La-Sm-Mn-Ga compound LaSmMn₂Ga₂ (space group P4mm), superlattice with a 1 + 1 repeat; DFT (PBEsol); calculated Eg 0.00 eV
Ti-Mo-Co compound Ti₂MoCo (space group P4/mmm); HSEsol; calculated Eg 0.00 eV
Hf-Fe-Zn-Ag compound HfFeZn₂Ag₂ (space group P4̄m2), superlattice with a 2 + 2 repeat; hybrid DFT (HSE06); calculated Eg 0.00 eV
Cu₄Ge₂TeSSe₄ (space group Cm), superlattice with a 1 + 1 repeat; N12; calculated Eg 0.22 eV
Ac₂H₂ClFI₂ (space group R3m), superlattice with a 2 + 2 repeat; HSE03; calculated Eg 2.09 eV
Ni₈N (nickel nitride) (space group Fm3̄m); hybrid DFT (HSE06); calculated Eg 0.00 eV
Cu₄Ge₂Se₃S₃ (space group Pmm2), superlattice with a 1 + 1 repeat; DFT (LDA); calculated Eg 0.00 eV
BaGaSnH (barium gallium tin hydride) (space group P3m1); DFT (r2SCAN); calculated Eg 0.55 eV
Ge₃SSeTe (space group Imm2); SG4 (remark: doubtful: it relaxed to a cell whose proportions differ from the given one's by over 8%); calculated Eg 0.33 eV
CdZnC₂N₄ (space group R3̄m), superlattice with a 2 + 2 repeat; rVV10; calculated Eg 2.08 eV
cubic perovskite BaNbO3 (space group Pm-3m); HSE03; calculated Eg 0.00 eV
ordered Zn₀.₅Cd₀.₅S (space group P4/nmm), superlattice with a 2 + 2 repeat; HSE03; calculated Eg 0.77 eV